First-principles data

r2SCAN+rVV10 gives pseudomorphic Ir on single-layer WS2 (2 ML coverage) a work function of 5.07 eV, a shortest distance from the first layer to substrate S of 2.31 Å, a Bader charge per atom of the first layer of 0.11 e, a magnitude of the top layer's Hirshfeld spin moment per atom of 0.99 μB and a top layer's d-band centre relative to the Fermi level of -1.90 eV. DD-r2SCAN predicts that C on N's site next to Si on Al's site in wurtzite AlN [P63mc] (in its lowest form at each charge) (remark: not checked against measurements) has a relaxation volume (charge +1, Fermi level at the valence band top) of 0.5 Å³, a relaxation volume (charge +1, Fermi level at the conduction band bottom) of 7.5 Å³, a slope of the formation energy with tensile biaxial strain in the (001) plane (charge +1, Fermi level at the valence band top) of 42 meV/%, a slope of the formation energy with tensile strain under uniaxial stress along [100] (charge +1, Fermi level at the valence band top, minimum over orientations) of 13 meV/% and a slope of the formation energy with tensile strain under uniaxial stress along [100] (charge +1, Fermi level at the valence band top, maximum over orientations) of 19 meV/%. r²SCAN predicts that a Zn atom (bonded to 4 O; 3.46 Å from the defect) at an O vacancy holding one H (charge -1; as H on metal; the missing O was bonded to 2 Ga and 1 Zn; nearest metals Zn at 1.2 Å, Ga at 1.8 Å, Ga at 2.2 Å, Zn at 3.1 Å and Zn at 3.6 Å) in amorphous In-Ga-Zn oxide (In:Ga:Zn = 1:3:2) (remark: such values missed their lab check; a learned potential made the glass; metals trap two of the electrons, and in HSE06 such forms are almost never as stable as charge +1; includes a lasting rearrangement of the glass) has a quadrupole coupling C_Q of ⁶⁷Zn of -19.3 MHz and a field-gradient asymmetry η of 0.73. harmonic transition-state theory on r2SCAN+rVV10//rev-vdW-DF2 gives Al(N(CH3)2)_ads + H_ads → Al_ads + HN(CH3)2_ads on an IrAl(110) slab with a mixed Al/Ir top layer (remark: the same calculation in rev-vdW-DF2 missed its lab check on barriers; the saddle has no imaginary mode on a rigid slab; the saddle is only one stage's, and another may be higher; DFT didn't follow the whole path) a log10 of the forward rate constant in s⁻¹ (200 °C, per site at unit coverages) of -5.2, a log10 of the forward rate constant in s⁻¹ (300 °C, per site at unit coverages) of -2.3, a log10 of the forward rate constant in s⁻¹ (400 °C, per site at unit coverages) of -0.3 and a log10 of the backward rate constant in s⁻¹ (300 °C, per site at unit coverages) of 8.8. PBE0-D3(BJ)//ωB97X-D3(BJ) predicts that the gas-phase formation of Ti(C2H5)I3 and Al(C2H5)2I from TiI4 and Al(C2H5)3 via ligand exchange (remark: not checked against measurements) has a reaction enthalpy at 298 K of -22.5 kJ/mol. HSE06-D3//r2SCAN+rVV10 gives EtSH adsorbed on bare Ge(100), with buckled dimers (p(2×2)) (associative (non-dissociative) adsorption at 0.78 nm⁻²) (remark: the same calculation in r2SCAN+rVV10 missed its lab check) an adsorption energy (negative if bound) of -1.26 eV. r2SCAN+rVV10//rev-vdW-DF2 predicts that SiOH adsorbed on Ru/Si-terminated CsCl-type RuSi(110) (remark: the same calculation in rev-vdW-DF2 missed its lab check) has a formation energy (against H2O(g), SiH4(g) and H2(g)) of -1.60 eV. r²SCAN gives oxygen vacancy near the Al2O3/Al0.25Ga0.75N(0001) interface (1.1 Å inside the amorphous Al2O3 from interface 1, where it meets the Ga face (0001) of Al0.25Ga0.75N, site with bonds to 2 Al and 1 Ga) (remark: one site in one model; shallow levels aren't counted; a lower structure may be missing) a stable charge with the Fermi level at the VBM of Al0.25Ga0.75N of 2 e and a stable charge with the Fermi level at the CBM of Al0.25Ga0.75N of 0.00 e. r²SCAN predicts that interstitial O at the coincidence interface of Al3Sc(111) with N-terminated WC-type TaN(0001) (one solute atom per 0.87 nm², matched at 1:4 surface cells, rotated by 0°, TaN strained by -1.6% and -1.6%) (remark: not checked against measurements; an idealized interface, with no sites tried inside the TaN; the fracture surfaces are metastable; the conductor would break within itself first) has a free-surface segregation energy from an interstitial site in bulk Al3Sc (negative if bound) (solute on the TaN fracture surface) of -0.10 eV. GGA-PBEsol predicts that the band of the symmetric Si-Cl stretch of Cl bonded to Si (mixed with the motion of the slab's own bonds; skeletal bend at Si bonded to three Cl and O; one mode per cell) at the reacting site after the step O-H* + SiCl4 → O-SiCl3* + HCl on hydroxylated α-Al2O3(0001) with a bridging OH density of 15.3 nm⁻² (1.4 nm² per periodic cell) (remark: such values missed their lab check in r2SCAN+rVV10; the product may have lower forms; less sure, as it couples to atoms that were held) has a harmonic wavenumber of 428 cm-1. r2SCAN-D4//ωB97X-D3(BJ) predicts that the gas-phase dissociative ionization e⁻ + AlMe2(NH2) → AlMe(NH2) + CH3⁺ + 2 e⁻ (remark: not checked against measurements) has a thermochemical threshold energy at 0 K of 13.44 eV. r²SCAN predicts that Hf0.5Zr0.5O2 (polar orthorhombic Pca2₁) doped with Ba on 3.12% of the cation sublattice and charge-balanced by vacancies on 1.56% of O sites ((111)-oriented film, ε = -3% (biaxial), one Zr16Hf15BaO63 special quasirandom structure, monodomain, x1 along the long cell axis, x3 along P referenced to fluorite) (remark: not checked against measurements) has a piezoelectric constant d33,f of a clamped film (along its normal) of -5.43 pm/V.